Computed values

Calculations on Cs2KHSe2O8 in #12 with DD-r2SCANH+SOC yield a calculated Eg (direct) of 8.843 eV. With HSE06, we obtain for CuScSeTe in R3m a calculated Eg (direct) of 1.785 eV.